The (110) surface of Sr4ZnIn3 (P4/mmm) (13.9 Å film) was studied in DFT-LDA, where its near-Fermi-level density of states (DOS, window half-width ≈ 0.2 eV) equals 0.694 states/eV per atom.
The (100) surface of La2TaN3O (Immm) (7.9 Å film) was studied in DFT (PBEsol), where its surface energy σ equals 1.16 J/m².
Co<sub>2</sub>AuSi<sub>4</sub> (R-3m, no. 166) was studied in r²SCAN-L, where its near-Fermi-level density of states (DOS, window half-width ≈ 0.4 eV) equals 0.400 states/eV per atom.
Within r2SCAN meta-GGA, a substitutional silicon impurity at the antimony site (site 2 of 3) in ordered InAs<sub>0.4</sub>Sb<sub>0.6</sub> (Cm, no. 8) (substitution level 1/9) is found to have a lattice parameter a of 14.87 Å, a b of 4.468 Å, a unit-cell parameter c of 10.98 Å, an average bond length at the dopant site (4 nearest neighbors) of 2.592 Å and a per-atom volume change ΔV/V<sub>0</sub> of -2.190 %.